First-principles data

At the DFT (r2SCAN) level, Mn1 Mo1 Ta1 [Imma, orthorhombic] (remark: doubtful: it includes the strain energy of another functional's geometry) shows an enthalpy of formation of 0.03 eV/atom.
At the r2SCAN+D3(BJ) level, Al2SeS [P21/m] shows an average volume per atom of 23.4 Å³ per atom.